crystal  space group  method  remark  net magnetic moment μ [Bohr magnetons per atom]
β-tungsten monoboride  No. 63  r²SCAN  -  0.0
monoclinic chromium(II) chloride  No. 12  HSE06+D3  -  0.0
chalcopyrite copper aluminum diselenide  -  r2SCAN+rVV10  -  0.0
hexagonal AcPdGe  No. 187  r²SCAN  -  0.0
monoclinic KLaSiS₄  No. 4  r2SCAN+rVV10  -  0.0
orthorhombic Tb₆Ni₂Pb  No. 71  r²SCAN  4f moments left out  0.0
monoclinic Y₂CuO₂Br₃  No. 11  r2SCAN+rVV10  -  0.0
cubic copper(II) sulfide  No. 216  r²SCAN  -  0.0